Simulation summary

When the (105) surface of Fe3Ni4 (space group I4/mmm) is calculated with r²SCAN, the surface energy is 2.32 J m-2.
We ran r²SCAN on Y4Fe6NiSi9 (space group C2, monoclinic) and found that its volume per atom is 15.3 Å³/atom.
We ran r²SCAN on ZrCo3Ge3 (space group P2_1/m, monoclinic) (remark: the magnetic order is undecided) and found that its maximum local moment m_max is 1.77 μB, its volume magnetization μ_0M is 0.00 T and its modulus of the electron spin polarization P(E_F) is 0.00 %.
We ran r2SCAN+DMFT at 600 K with U = 9 eV, paramagnetic on InCrO4 (space group Cmcm, orthorhombic) (u: 9.0, double counting: following, bands: r2scan, kelvin: 600) and found that its paramagnetic DMFT band gap is 0.0 eV, its DMFT long-time local moment along one axis in the paramagnetic state, maximum over sites is 0.96 μB and its highest DMFT-calculated instantaneous local moment along the quantization axis is 1.77 μB.
When Cs2NiFeO4 (space group C2, monoclinic) is calculated with r2SCAN+U, the mass per unit volume is 5.10 g/cm3 and the energy relative to competing phases is 37 meV atom⁻¹.
When Y16O21(O2)3 (space group R3, rhombohedral) (NSP calculation) is calculated with r²SCAN, the mass per unit volume is 4.97 g/cm3 and the cohesion energy is 6.86 eV atom⁻¹.
We ran r2SCAN+U+rVV10 on (H3O)Fe2O(AsF6)4F (space group Pmn2_1, orthorhombic) and found that its mass per unit volume is 3.40 g/cm3 and its energy relative to competing phases is 28 meV atom⁻¹.
When Co2GaB (space group P-3m1, trigonal) is calculated with r²SCAN, the calculated bandgap is 0.00 eV.